Relaxed structures from a DFT study of these cases:
- a layer of atomic N on the Si-terminated C49-TiSi2(021) surface; axes a < c < b, 4.9 N atoms/nm²
- subsurface interstitial N under the Si-terminated C49-TiSi2(021) surface; axes a < c < b
- inward diffusion of N at the Si-terminated C49-TiSi2(021) surface; axes a < c < b
- outward diffusion of N at the Si-terminated C49-TiSi2(021) surface; axes a < c < b
- the transition state for diffusion of N into the Si-terminated C49-TiSi2(021) surface; axes a < c < b

They can include metastable forms, forms that only their symmetry keeps from distorting, and reference structures, such as a clean host or a free molecule. Many lattices were held, and may come from another functional. Learned potentials proposed many of the starting structures, and made any amorphous part.

A slab (4 N, 48 Si and 24 Ti atoms), relaxed in rev-vdW-DF2 with the first 24 atoms held:
76
Lattice="9.3262 0 0 -3.2944 8.7249 0 0 0 25.3" pbc="T T F"
Si 5.663 0.383 5.5
Si 7.674 3.291 5.5
Si 0.358 6.2 5.5
Si 3.088 2.163 5.871
Si 5.099 5.072 5.871
Si -2.217 7.98 5.871
Ti 8.273 0.728 6.526
Ti 0.958 3.636 6.526
Ti 2.968 6.545 6.526
Ti 5.544 2.615 6.798
Ti -1.771 5.523 6.798
Ti 0.239 8.431 6.798
Si 1.403 1.179 7.454
Si 3.414 4.087 7.454
Si 5.425 6.996 7.454
Si 6.144 0.051 7.824
Si 8.154 2.959 7.824
Si 0.839 5.868 7.824
Si 4.296 1.328 8.66
Si 6.307 4.237 8.66
Si -1.009 7.145 8.66
Si 9.037 0.2 9.031
Si 1.721 3.109 9.031
Si 3.732 6.017 9.031
Ti 6.915 1.666 9.702
Ti -0.4 4.575 9.702
Ti 1.607 7.486 9.701
Ti 2.175 0.645 10.007
Ti 4.188 3.558 10.005
Ti 6.193 6.459 10.005
Si 0.049 2.115 10.638
Si 2.055 5.029 10.629
Si 4.064 7.934 10.629
Si 4.779 0.998 10.992
Si 6.797 3.897 10.99
Si -0.529 6.81 10.992
Si 2.947 2.272 11.846
Si -2.369 8.074 11.846
Si 4.969 5.161 11.873
Si 7.672 1.145 12.228
Si 0.355 4.051 12.228
Si 2.363 6.963 12.22
Ti 5.573 2.614 12.848
Ti -1.761 5.497 12.847
Ti 0.232 8.436 12.848
Ti 0.819 1.583 13.141
Ti 2.813 4.499 13.149
Ti 4.827 7.413 13.149
Si 5.978 0.171 13.801
Si 0.668 5.981 13.801
Si 8.028 3.047 13.853
Si 3.471 1.948 14.162
Si 5.51 4.788 14.209
Si -1.88 7.698 14.162
Si 8.933 0.29 15.035
Si 1.601 3.173 15.035
Si 3.637 6.082 14.968
Si 0.976 7.922 15.421
Si 6.318 2.086 15.506
Si -1.004 4.986 15.506
Ti 2.185 0.639 15.96
Ti 4.147 3.591 16.077
Ti 6.148 6.485 16.078
Ti 1.491 5.479 16.232
Ti 3.443 8.303 16.232
Ti -0.412 2.434 16.391
Si 6.743 3.935 17.056
Si 4.76 0.984 17.166
Si -0.523 6.833 17.166
Si 3.743 6.009 17.344
N 3.294 1.862 17.393
N -1.862 7.894 17.393
Si 1.995 3.022 17.653
N 3.01 4.493 17.702
N 4.902 7.231 17.702
Si 5.92 8.7 17.652

A slab (4 N, 48 Si and 24 Ti atoms), relaxed in rev-vdW-DF2 with the first 24 atoms held:
76
Lattice="9.3262 0 0 -3.2944 8.7249 0 0 0 25.3" pbc="T T F"
Si 5.663 0.383 5.5
Si 7.674 3.291 5.5
Si 0.358 6.2 5.5
Si 3.088 2.163 5.871
Si 5.099 5.072 5.871
Si -2.217 7.98 5.871
Ti 8.273 0.728 6.526
Ti 0.958 3.636 6.526
Ti 2.968 6.545 6.526
Ti 5.544 2.615 6.798
Ti -1.771 5.523 6.798
Ti 0.239 8.431 6.798
Si 1.403 1.179 7.454
Si 3.414 4.087 7.454
Si 5.425 6.996 7.454
Si 6.144 0.051 7.824
Si 8.154 2.959 7.824
Si 0.839 5.868 7.824
Si 4.296 1.328 8.66
Si 6.307 4.237 8.66
Si -1.009 7.145 8.66
Si 9.037 0.2 9.031
Si 1.721 3.109 9.031
Si 3.732 6.017 9.031
Ti 6.915 1.667 9.702
Ti -0.4 4.574 9.703
Ti 1.609 7.486 9.702
Ti 2.173 0.644 10.009
Ti 4.187 3.554 10.006
Ti 6.196 6.463 10.008
Si 0.045 2.113 10.635
Si 2.055 5.026 10.63
Si 4.07 7.94 10.629
Si 4.777 1.002 10.989
Si 6.791 3.9 10.992
Si -0.53 6.809 10.987
Si 2.936 2.271 11.851
Si 4.955 5.174 11.854
Si -2.36 8.073 11.871
Si 7.672 1.15 12.23
Si 0.349 4.043 12.225
Si 2.371 6.969 12.208
Ti -1.76 5.509 12.85
Ti 0.236 8.43 12.835
Ti 5.551 2.615 12.851
Ti 0.811 1.585 13.158
Ti 2.819 4.501 13.151
Ti 4.829 7.417 13.166
Si 5.969 0.164 13.792
Si 0.692 5.981 13.765
Si 8.006 3.055 13.851
Si 3.439 1.91 14.173
Si 5.479 4.814 14.169
Si -1.814 7.691 14.2
Si 1.6 3.177 15.044
Si 3.643 6.09 15.014
Si 8.99 0.258 15.066
Si 0.984 7.931 15.431
Si 6.28 2.087 15.463
Si -0.976 4.997 15.464
Ti 2.17 0.649 16.023
Ti 4.156 3.567 16.029
Ti 6.169 6.435 16.033
Ti 1.509 5.469 16.205
Ti 3.499 8.356 16.217
Ti -0.448 2.458 16.347
Si -0.585 6.884 16.98
Si 4.706 0.965 17.172
Si 6.919 3.834 17.152
N 3.33 1.987 17.432
Si 9.102 0.068 17.516
N 5.515 4.734 17.465
Si 4.149 5.743 17.56
N 4.744 7.349 17.645
Si 1.983 3.095 17.679
N 2.778 4.714 17.699

A slab (4 N, 48 Si and 24 Ti atoms), relaxed in rev-vdW-DF2 with the first 24 atoms held:
76
Lattice="9.3262 0 0 -3.2944 8.7249 0 0 0 25.3" pbc="T T F"
Si 5.663 0.383 5.5
Si 7.674 3.291 5.5
Si 0.358 6.2 5.5
Si 3.088 2.163 5.871
Si 5.099 5.072 5.871
Si -2.217 7.98 5.871
Ti 8.273 0.728 6.526
Ti 0.958 3.636 6.526
Ti 2.968 6.545 6.526
Ti 5.544 2.615 6.798
Ti -1.771 5.523 6.798
Ti 0.239 8.431 6.798
Si 1.403 1.179 7.454
Si 3.414 4.087 7.454
Si 5.425 6.996 7.454
Si 6.144 0.051 7.824
Si 8.154 2.959 7.824
Si 0.839 5.868 7.824
Si 4.296 1.328 8.66
Si 6.307 4.237 8.66
Si -1.009 7.145 8.66
Si 9.037 0.2 9.031
Si 1.721 3.109 9.031
Si 3.732 6.017 9.031
Ti 6.913 1.668 9.704
Ti -0.401 4.578 9.698
Ti 1.609 7.486 9.698
Ti 2.172 0.643 10.003
Ti 4.19 3.551 10
Ti 6.201 6.463 10.003
Si 0.038 2.118 10.633
Si 2.053 5.028 10.63
Si 4.069 7.939 10.633
Si 4.778 0.991 10.995
Si 6.793 3.902 10.995
Si -0.52 6.812 10.995
Si 2.929 2.266 11.832
Si 4.965 5.171 11.85
Si -2.356 8.08 11.862
Si 7.665 1.146 12.24
Si 0.345 4.052 12.228
Si 2.373 6.971 12.221
Ti 5.545 2.596 12.859
Ti -1.745 5.521 12.862
Ti 0.246 8.425 12.855
Ti 0.794 1.594 13.149
Ti 2.824 4.501 13.11
Ti 4.841 7.411 13.143
Si 7.982 3.062 13.844
Si 0.707 5.979 13.82
Si 5.99 0.138 13.861
Si 3.415 1.921 14.142
Si 5.491 4.793 14.162
Si -1.843 7.73 14.196
Si 8.938 0.288 15.042
Si 1.589 3.247 15.001
Si 3.655 6.056 14.962
Si 6.265 2.059 15.513
Si -1.03 5.006 15.492
Si 0.925 7.949 15.456
Ti 2.175 0.734 16.006
Ti 4.151 3.524 15.987
Ti 6.132 6.447 16.014
Ti -0.512 2.509 16.298
Ti 1.603 5.574 16.425
Ti 3.464 8.136 16.387
Si -0.725 6.911 16.995
Si 6.743 3.931 17.133
Si 4.691 1.026 17.211
N 3.296 2.032 17.419
Si 1.877 3.065 17.405
N 5.22 4.749 17.435
Si -0.027 0.301 17.493
N 5.218 7.477 17.616
N 2.719 6.488 17.703
Si 4.32 6.086 18.031

A slab (4 N, 48 Si and 24 Ti atoms), relaxed in rev-vdW-DF2 with the first 24 atoms held:
76
Lattice="9.3262 0 0 -3.2944 8.7249 0 0 0 25.3" pbc="T T F"
Si 5.663 0.383 5.5
Si 7.674 3.291 5.5
Si 0.358 6.2 5.5
Si 3.088 2.163 5.871
Si 5.099 5.072 5.871
Si -2.217 7.98 5.871
Ti 8.273 0.728 6.526
Ti 0.958 3.636 6.526
Ti 2.968 6.545 6.526
Ti 5.544 2.615 6.798
Ti -1.771 5.523 6.798
Ti 0.239 8.431 6.798
Si 1.403 1.179 7.454
Si 3.414 4.087 7.454
Si 5.425 6.996 7.454
Si 6.144 0.051 7.824
Si 8.154 2.959 7.824
Si 0.839 5.868 7.824
Si 4.296 1.328 8.66
Si 6.307 4.237 8.66
Si -1.009 7.145 8.66
Si 9.037 0.2 9.031
Si 1.721 3.109 9.031
Si 3.732 6.017 9.031
Ti 6.914 1.669 9.7
Ti -0.401 4.576 9.696
Ti 1.608 7.483 9.7
Ti 2.174 0.64 10.004
Ti 4.19 3.556 10.004
Ti 6.197 6.462 10.004
Si 0.043 2.122 10.63
Si 2.051 5.026 10.63
Si 4.061 7.938 10.633
Si 4.777 0.996 10.991
Si 6.794 3.909 10.995
Si -0.53 6.804 10.995
Si 2.936 2.268 11.836
Si 4.956 5.183 11.856
Si -2.372 8.074 11.856
Si 7.67 1.155 12.221
Si 0.351 4.056 12.227
Si 2.355 6.957 12.221
Ti 5.555 2.629 12.847
Ti 0.23 8.416 12.846
Ti -1.757 5.513 12.872
Ti 0.8 1.595 13.129
Ti 2.812 4.505 13.129
Ti 4.809 7.421 13.16
Si 5.972 0.169 13.779
Si 8.015 3.069 13.86
Si 0.687 5.959 13.86
Si 3.466 1.902 14.139
Si 5.485 4.832 14.182
Si -1.856 7.704 14.182
Si 8.972 0.291 15.025
Si 1.626 3.175 15.001
Si 3.624 6.045 15.025
Si 6.308 2.086 15.438
Si 1.003 7.904 15.438
Si -1.003 4.992 15.538
Ti 2.203 0.648 15.963
Ti 4.193 3.527 15.963
Ti 6.162 6.486 16.095
Ti 3.492 8.332 16.201
Ti -0.45 2.421 16.352
Ti 1.597 5.383 16.352
Si 4.764 1.004 17.107
Si 6.749 3.862 17.153
Si -0.502 6.864 17.153
N 3.384 1.959 17.447
Si 1.952 2.949 17.405
N 5.317 4.768 17.481
N -1.855 7.883 17.481
Si 9.252 0.036 17.641
Si 3.961 5.873 17.641
N 4.789 7.435 17.602

A slab (4 N, 48 Si and 24 Ti atoms), relaxed in rev-vdW-DF2 with the first 24 atoms held:
76
Lattice="9.3262 0 0 -3.2944 8.7249 0 0 0 25.3" pbc="T T F"
Si 5.663 0.383 5.5
Si 7.674 3.291 5.5
Si 0.358 6.2 5.5
Si 3.088 2.163 5.871
Si 5.099 5.072 5.871
Si -2.217 7.98 5.871
Ti 8.273 0.728 6.526
Ti 0.958 3.636 6.526
Ti 2.968 6.545 6.526
Ti 5.544 2.615 6.798
Ti -1.771 5.523 6.798
Ti 0.239 8.431 6.798
Si 1.403 1.179 7.454
Si 3.414 4.087 7.454
Si 5.425 6.996 7.454
Si 6.144 0.051 7.824
Si 8.154 2.959 7.824
Si 0.839 5.868 7.824
Si 4.296 1.328 8.66
Si 6.307 4.237 8.66
Si -1.009 7.145 8.66
Si 9.037 0.2 9.031
Si 1.721 3.109 9.031
Si 3.732 6.017 9.031
Ti 6.912 1.668 9.702
Ti -0.404 4.579 9.704
Ti 1.611 7.484 9.699
Ti 2.176 0.643 10.006
Ti 4.187 3.552 10.003
Ti 6.201 6.462 10.007
Si 0.046 2.125 10.62
Si 2.05 5.02 10.628
Si 4.074 7.938 10.631
Si 4.782 0.991 10.99
Si 6.788 3.899 10.999
Si -0.513 6.811 10.997
Si 2.941 2.263 11.842
Si 4.958 5.167 11.849
Si -2.335 8.07 11.874
Si 7.687 1.171 12.217
Si 0.322 4.06 12.242
Si 2.361 6.949 12.211
Ti 5.525 2.591 12.866
Ti -1.763 5.532 12.855
Ti 0.259 8.436 12.876
Ti 0.808 1.607 13.125
Ti 2.813 4.493 13.119
Ti 4.846 7.403 13.141
Si 6.041 0.143 13.728
Si 0.686 5.981 13.843
Si 7.959 3.094 13.869
Si 3.379 1.935 14.164
Si 5.48 4.8 14.17
Si -1.809 7.692 14.216
Si 8.983 0.302 14.975
Si 1.517 3.254 14.974
Si 3.606 6.065 14.971
Si 1.051 8.047 15.496
Si 6.094 1.988 15.581
Si -1.034 5.038 15.566
Ti 2.072 0.731 16.009
Ti 4.056 3.603 15.988
Ti 6.121 6.442 16.033
Ti 3.599 8.303 16.159
Ti -0.595 2.47 16.283
Ti 1.562 5.488 16.3
N 5.27 0.618 16.603
Si 6.683 3.857 17.137
Si -0.47 7.1 17.12
Si 9.16 0.191 17.441
N 3.202 2.115 17.36
Si 1.76 3.11 17.381
N 5.235 4.767 17.401
N 4.96 7.411 17.544
Si 3.944 5.95 17.606
Si 4.077 0.741 17.996

A slab (4 N, 48 Si and 24 Ti atoms), relaxed in rev-vdW-DF2 with the first 24 atoms held:
76
Lattice="9.3262 0 0 -3.2944 8.7249 0 0 0 25.3" pbc="T T F"
Si 5.663 0.383 5.5
Si 7.674 3.291 5.5
Si 0.358 6.2 5.5
Si 3.088 2.163 5.871
Si 5.099 5.072 5.871
Si -2.217 7.98 5.871
Ti 8.273 0.728 6.526
Ti 0.958 3.636 6.526
Ti 2.968 6.545 6.526
Ti 5.544 2.615 6.798
Ti -1.771 5.523 6.798
Ti 0.239 8.431 6.798
Si 1.403 1.179 7.454
Si 3.414 4.087 7.454
Si 5.425 6.996 7.454
Si 6.144 0.051 7.824
Si 8.154 2.959 7.824
Si 0.839 5.868 7.824
Si 4.296 1.328 8.66
Si 6.307 4.237 8.66
Si -1.009 7.145 8.66
Si 9.037 0.2 9.031
Si 1.721 3.109 9.031
Si 3.732 6.017 9.031
Ti 6.912 1.664 9.705
Ti -0.401 4.581 9.701
Ti 1.614 7.482 9.704
Ti 2.173 0.643 10.015
Ti 4.185 3.556 10.004
Ti 6.197 6.465 10.008
Si 0.042 2.117 10.62
Si 2.058 5.029 10.636
Si 4.068 7.932 10.64
Si 4.769 0.99 10.993
Si 6.782 3.907 10.981
Si -0.525 6.819 10.994
Si 4.938 5.192 11.845
Si 2.945 2.269 11.853
Si -2.359 8.067 11.883
Si 7.675 1.146 12.219
Si 0.351 4.046 12.206
Si 2.372 6.963 12.234
Ti 5.544 2.623 12.821
Ti -1.77 5.507 12.832
Ti 0.26 8.407 12.9
Ti 0.808 1.594 13.127
Ti 2.819 4.516 13.158
Ti 4.818 7.411 13.213
Si 5.987 0.195 13.788
Si 7.983 3.063 13.797
Si 0.661 5.942 13.792
Si 5.448 4.823 14.14
Si 3.464 1.923 14.176
Si -1.819 7.663 14.221
Si 9.062 0.301 15.024
Si 1.599 3.156 14.986
Si 3.576 6.079 15.126
Si 6.248 2.153 15.42
Si -1.084 4.99 15.417
Si 0.919 7.924 15.477
Ti 2.219 0.676 16.049
Ti 4.147 3.639 16.007
Ti 6.041 6.407 16.05
N 2.339 7.005 16.215
Ti 3.611 8.496 16.244
Ti -0.513 2.478 16.269
Ti 1.362 5.341 16.305
Si -0.777 6.799 17.03
Si 6.83 3.87 17.12
Si 4.734 1.101 17.211
Si 1.883 3.005 17.399
Si -0.055 0.184 17.497
N 3.314 2.03 17.478
N 5.417 4.752 17.497
N 4.962 7.444 17.551
Si 4.232 5.886 18.12

A slab (4 N, 48 Si and 24 Ti atoms), relaxed in rev-vdW-DF2 with the first 24 atoms held:
76
Lattice="9.3262 0 0 -3.2944 8.7249 0 0 0 25.3" pbc="T T F"
Si 5.663 0.383 5.5
Si 7.674 3.291 5.5
Si 0.358 6.2 5.5
Si 3.088 2.163 5.871
Si 5.099 5.072 5.871
Si -2.217 7.98 5.871
Ti 8.273 0.728 6.526
Ti 0.958 3.636 6.526
Ti 2.968 6.545 6.526
Ti 5.544 2.615 6.798
Ti -1.771 5.523 6.798
Ti 0.239 8.431 6.798
Si 1.403 1.179 7.454
Si 3.414 4.087 7.454
Si 5.425 6.996 7.454
Si 6.144 0.051 7.824
Si 8.154 2.959 7.824
Si 0.839 5.868 7.824
Si 4.296 1.328 8.66
Si 6.307 4.237 8.66
Si -1.009 7.145 8.66
Si 9.037 0.2 9.031
Si 1.721 3.109 9.031
Si 3.732 6.017 9.031
Ti 6.912 1.671 9.707
Ti -0.401 4.58 9.7
Ti 1.604 7.483 9.7
Ti 2.171 0.644 10.005
Ti 4.191 3.554 10.006
Ti 6.194 6.464 10.005
Si 0.042 2.123 10.635
Si 2.06 5.023 10.624
Si 4.062 7.94 10.638
Si 4.775 0.994 10.989
Si 6.791 3.909 10.99
Si -0.53 6.809 10.991
Si 2.949 2.261 11.853
Si 4.966 5.174 11.863
Si -2.358 8.072 11.879
Si 7.671 1.152 12.231
Si 0.369 4.08 12.209
Si 2.349 6.937 12.2
Ti 0.225 8.414 12.842
Ti 5.547 2.623 12.856
Ti -1.759 5.524 12.856
Ti 0.807 1.604 13.14
Ti 2.826 4.501 13.122
Ti 4.815 7.415 13.161
Si 5.931 0.112 13.781
Si 8.04 3.129 13.82
Si 0.674 5.981 13.87
Si 3.439 1.898 14.175
Si 5.476 4.831 14.2
Si -1.812 7.682 14.222
Si 8.984 0.29 15.019
Si 1.596 3.23 14.99
Si 3.598 6.069 15.003
Si 6.481 1.956 15.219
Si 1 7.967 15.526
Si -1.063 4.99 15.561
Ti 2.144 0.697 16.029
Ti 4.093 3.585 16.009
Ti 6.105 6.497 16.101
Ti 3.528 8.301 16.172
Ti -0.454 2.509 16.274
Ti 1.561 5.445 16.34
N 5.67 2.46 16.723
Si -0.609 6.907 17.038
Si 4.69 1.075 17.405
Si 1.851 3.054 17.412
Si 6.631 3.845 17.406
Si 9.11 0.241 17.467
N 3.172 1.918 17.49
N 5.262 4.901 17.478
N 4.89 7.488 17.623
Si 3.928 6.008 17.66

A slab (4 N, 48 Si and 24 Ti atoms), relaxed in rev-vdW-DF2 with the first 24 atoms held:
76
Lattice="9.3262 0 0 -3.2944 8.7249 0 0 0 25.3" pbc="T T F"
Si 5.663 0.383 5.5
Si 7.674 3.291 5.5
Si 0.358 6.2 5.5
Si 3.088 2.163 5.871
Si 5.099 5.072 5.871
Si -2.217 7.98 5.871
Ti 8.273 0.728 6.526
Ti 0.958 3.636 6.526
Ti 2.968 6.545 6.526
Ti 5.544 2.615 6.798
Ti -1.771 5.523 6.798
Ti 0.239 8.431 6.798
Si 1.403 1.179 7.454
Si 3.414 4.087 7.454
Si 5.425 6.996 7.454
Si 6.144 0.051 7.824
Si 8.154 2.959 7.824
Si 0.839 5.868 7.824
Si 4.296 1.328 8.66
Si 6.307 4.237 8.66
Si -1.009 7.145 8.66
Si 9.037 0.2 9.031
Si 1.721 3.109 9.031
Si 3.732 6.017 9.031
Ti 6.938 1.653 9.729
Ti -0.402 4.587 9.686
Ti 1.597 7.48 9.685
Ti 2.157 0.64 10.043
Ti 4.194 3.55 9.98
Ti 6.193 6.48 10.041
Si 0.06 2.156 10.616
Si 2.054 5.025 10.611
Si 4.034 7.911 10.612
Si 4.779 0.987 10.99
Si 6.798 3.908 10.993
Si -0.52 6.802 10.984
Si 2.987 2.295 11.833
Si 4.942 5.129 11.833
Si -2.339 8.062 12.022
Si 7.644 1.184 12.208
Si 0.327 4.128 12.213
Si 2.283 6.962 12.2
Ti 5.584 2.596 12.857
Ti -1.787 5.551 12.87
Ti 0.195 8.432 12.853
N 8.986 0.232 13.049
Ti 2.808 4.514 13.116
Ti 0.904 1.813 13.158
Ti 4.645 7.25 13.167
Si 5.917 0.147 13.814
Si 7.997 3.127 13.872
Si 0.693 5.974 13.878
Si 3.45 1.934 14.165
Si 5.434 4.806 14.168
Si -1.542 7.498 14.461
Si 9.092 0.22 14.951
Si 1.643 3.265 15.056
Si 3.58 6.017 15.072
Si 6.287 2.095 15.459
Si 1.021 7.914 15.54
Si -0.981 4.981 15.584
Ti 2.187 0.707 16.043
Ti 4.195 3.532 16.022
Ti 6.118 6.411 16.074
Ti 3.581 8.367 16.164
Ti -0.487 2.399 16.273
Ti 1.563 5.437 16.379
Si 6.734 3.883 17.141
Si -0.63 6.922 17.073
Si 4.747 1.04 17.169
N 3.344 2.009 17.454
Si 1.93 3.043 17.454
N 5.281 4.77 17.473
N 4.935 7.429 17.544
Si 9.156 0.196 17.572
Si 3.969 5.934 17.679

A slab (4 N, 48 Si and 24 Ti atoms), relaxed in rev-vdW-DF2 with the first 24 atoms held:
76
Lattice="9.3262 0 0 -3.2944 8.7249 0 0 0 25.3" pbc="T T F"
Si 5.663 0.383 5.5
Si 7.674 3.291 5.5
Si 0.358 6.2 5.5
Si 3.088 2.163 5.871
Si 5.099 5.072 5.871
Si -2.217 7.98 5.871
Ti 8.273 0.728 6.526
Ti 0.958 3.636 6.526
Ti 2.968 6.545 6.526
Ti 5.544 2.615 6.798
Ti -1.771 5.523 6.798
Ti 0.239 8.431 6.798
Si 1.403 1.179 7.454
Si 3.414 4.087 7.454
Si 5.425 6.996 7.454
Si 6.144 0.051 7.824
Si 8.154 2.959 7.824
Si 0.839 5.868 7.824
Si 4.296 1.328 8.66
Si 6.307 4.237 8.66
Si -1.009 7.145 8.66
Si 9.037 0.2 9.031
Si 1.721 3.109 9.031
Si 3.732 6.017 9.031
Ti 6.878 1.672 9.745
Ti -0.377 4.559 9.695
Ti 1.592 7.514 9.747
Ti 2.18 0.625 10.028
Ti 4.203 3.551 10.025
Ti 6.194 6.468 9.99
Si 0.03 2.111 10.626
Si 2.056 5.039 10.627
Si 4.058 7.945 10.636
Si 6.823 3.954 10.967
Si -0.559 6.762 10.967
Si 4.678 1.062 11.078
Si 2.667 2.448 11.675
Si 4.985 5.214 11.862
Si -2.376 8.036 11.893
Si 7.713 1.166 12.23
Si 0.36 4.046 12.226
Si 2.368 6.917 12.222
Ti 5.696 2.789 12.87
Ti -1.724 5.5 12.882
Ti 0.132 8.215 12.884
N 4.704 1.039 13.007
Ti 0.826 1.572 13.173
Ti 2.856 4.485 13.15
Ti 4.786 7.446 13.168
Si 6.033 0.119 13.858
Si 8.058 3.078 13.891
Si 0.716 5.903 13.882
Si 3.388 1.934 14.023
Si 5.492 4.909 14.201
Si -1.886 7.651 14.259
Si 1.545 3.245 15.021
Si 3.595 6.082 15.031
Si 8.967 0.302 15.069
Si 6.324 2.145 15.496
Si 0.957 7.86 15.536
Si -1.018 5.009 15.573
Ti 4.165 3.535 15.921
Ti 2.177 0.706 15.977
Ti 6.107 6.477 16.136
Ti 3.487 8.371 16.217
Ti -0.507 2.496 16.37
Ti 1.573 5.423 16.367
Si 4.734 1.025 17.118
Si -0.644 6.888 17.091
Si 6.726 3.93 17.202
N 3.348 2.002 17.355
Si 1.937 3.042 17.407
N 5.219 4.749 17.436
Si 9.122 0.175 17.53
N 4.888 7.416 17.633
Si 3.928 5.927 17.669

A slab (4 N, 48 Si and 24 Ti atoms), relaxed in rev-vdW-DF2 with the first 24 atoms held:
76
Lattice="9.3262 0 0 -3.2944 8.7249 0 0 0 25.3" pbc="T T F"
Si 5.663 0.383 5.5
Si 7.674 3.291 5.5
Si 0.358 6.2 5.5
Si 3.088 2.163 5.871
Si 5.099 5.072 5.871
Si -2.217 7.98 5.871
Ti 8.273 0.728 6.526
Ti 0.958 3.636 6.526
Ti 2.968 6.545 6.526
Ti 5.544 2.615 6.798
Ti -1.771 5.523 6.798
Ti 0.239 8.431 6.798
Si 1.403 1.179 7.454
Si 3.414 4.087 7.454
Si 5.425 6.996 7.454
Si 6.144 0.051 7.824
Si 8.154 2.959 7.824
Si 0.839 5.868 7.824
Si 4.296 1.328 8.66
Si 6.307 4.237 8.66
Si -1.009 7.145 8.66
Si 9.037 0.2 9.031
Si 1.721 3.109 9.031
Si 3.732 6.017 9.031
Ti 6.897 1.675 9.703
Ti -0.397 4.573 9.719
Ti 1.597 7.497 9.702
Ti 6.228 6.445 9.926
Ti 2.155 0.627 10.02
Ti 4.197 3.574 10.021
Si 0.029 2.119 10.647
Si 2.052 5.036 10.646
Si 3.996 7.987 10.6
Si 4.753 1.008 11.003
Si 6.819 3.849 11.002
Si -0.463 6.801 10.999
Si 2.922 2.271 11.866
Si 4.953 5.162 11.901
Si -2.332 8.095 11.929
N 6.025 6.595 11.991
Si 7.664 1.139 12.246
Si 0.36 4.049 12.248
Si 2.374 6.973 12.239
Ti 5.535 2.642 12.877
Ti -1.727 5.5 12.935
Ti 0.207 8.408 12.88
Ti 0.792 1.579 13.185
Ti 2.844 4.519 13.158
Ti 4.731 7.483 13.352
Si 5.923 0.187 13.847
Si 7.997 3.052 13.883
Si 0.722 5.965 13.876
Si 3.427 1.892 14.19
Si 5.491 4.776 14.293
Si -1.741 7.684 14.366
Si 1.604 3.205 15.048
Si 9.022 0.301 15.114
Si 3.601 6.035 15.093
Si 6.282 2.1 15.502
Si -0.99 4.987 15.554
Si 0.99 7.897 15.559
Ti 4.163 3.519 16.03
Ti 2.175 0.702 16.103
Ti 6.15 6.446 16.14
Ti 3.507 8.368 16.251
Ti -0.511 2.489 16.372
Ti 1.574 5.419 16.387
Si -0.614 6.852 17.102
Si 4.735 1.024 17.203
Si 6.745 3.91 17.194
N 3.34 1.994 17.498
Si 1.928 3.033 17.459
N 5.264 4.748 17.497
Si 9.133 0.188 17.567
N 4.91 7.413 17.605
Si 3.956 5.918 17.699

A slab (4 N, 48 Si and 24 Ti atoms), relaxed in rev-vdW-DF2 with the first 24 atoms held:
76
Lattice="9.3262 0 0 -3.2944 8.7249 0 0 0 25.3" pbc="T T F"
Si 5.663 0.383 5.5
Si 7.674 3.291 5.5
Si 0.358 6.2 5.5
Si 3.088 2.163 5.871
Si 5.099 5.072 5.871
Si -2.217 7.98 5.871
Ti 8.273 0.728 6.526
Ti 0.958 3.636 6.526
Ti 2.968 6.545 6.526
Ti 5.544 2.615 6.798
Ti -1.771 5.523 6.798
Ti 0.239 8.431 6.798
Si 1.403 1.179 7.454
Si 3.414 4.087 7.454
Si 5.425 6.996 7.454
Si 6.144 0.051 7.824
Si 8.154 2.959 7.824
Si 0.839 5.868 7.824
Si 4.296 1.328 8.66
Si 6.307 4.237 8.66
Si -1.009 7.145 8.66
Si 9.037 0.2 9.031
Si 1.721 3.109 9.031
Si 3.732 6.017 9.031
Ti 6.916 1.674 9.71
Ti -0.403 4.571 9.709
Ti 1.614 7.482 9.675
Ti 2.162 0.646 9.995
Ti 4.188 3.56 10.01
Ti 6.193 6.461 10.011
Si 2.022 4.987 10.624
Si 4.09 7.986 10.62
Si 0.031 2.125 10.672
Si 4.768 1.005 10.986
Si 6.808 3.894 11.016
Si -0.549 6.813 10.986
Si 2.919 2.289 11.843
Si 4.998 5.155 11.883
Si -2.398 8.074 11.882
Si 2.592 6.809 12.051
Si 7.621 1.113 12.277
Si 0.367 4.11 12.279
Ti 0.033 8.561 12.749
Ti 5.536 2.591 12.889
Ti -1.734 5.526 12.913
Ti 2.868 4.443 13.147
Ti 0.791 1.6 13.196
Ti 4.884 7.397 13.194
N 1.569 7.483 13.307
Si 7.998 3.062 13.879
Si 5.929 0.086 13.97
Si 0.769 6.002 14.012
Si 3.421 1.887 14.202
Si 5.482 4.82 14.212
Si -1.808 7.701 14.265
Si 1.583 3.223 15.044
Si 3.609 6.071 15.044
Si 8.981 0.281 15.09
Si 6.251 2.113 15.513
Si -1.034 4.997 15.576
Ti 4.15 3.549 16.018
Si 0.932 7.892 16.047
Ti 2.175 0.71 16.137
Ti 6.12 6.448 16.137
Ti 3.522 8.375 16.304
Ti -0.528 2.472 16.362
Ti 1.577 5.434 16.41
Si 6.728 3.899 17.217
Si 4.76 1.17 17.313
Si -0.786 6.76 17.253
N 3.289 2.051 17.512
Si 1.885 3.076 17.464
N 5.238 4.738 17.48
Si 9.165 0.163 17.551
Si 3.954 5.921 17.697
N 4.916 7.407 17.652
